DFT results

Task: estimate the PBEsol + defect scattering theory result for Rh2Si (Pnma, No. 62) (remark: not checked against measurements; this defect holds the excess only above a site fraction of about 2e-08 at 400 °C).
Answer: off-stoichiometry residual resistivity coefficient per at.% Si excess at low defect concentration, for Si atoms occupying the 4c Rh site with shortest bond to Si (2.47 Å) 54.4 μΩ cm

Q: What does RPBE + defect scattering theory give for NiSi2 (Fm-3m, No. 225) (remark: not checked against measurements; the real crystal may never be dilute in its defects)?
A: The residual resistivity per at.% excess Si in the dilute limit, with Ni vacancies as the compensating defect is 20.1 μΩ cm.

Task: estimate the PBEsol + defect scattering theory result for TiSi2 (Cmcm, No. 63) (remark: not checked against measurements).
Answer: residual resistivity per at.% excess Si in the dilute limit, with Ti vacancies as the compensating defect 120 μΩ cm

Q: What does RPBE + defect scattering theory give for ZrSi (Cmcm, No. 63) (remark: not checked against measurements; this defect holds the excess only above a site fraction of about 7e-11 at 400 °C)?
A: The residual resistivity per at.% excess Si (dilute limit, off-center Si on the Zr site as the compensating defect) is 32.7 μΩ cm.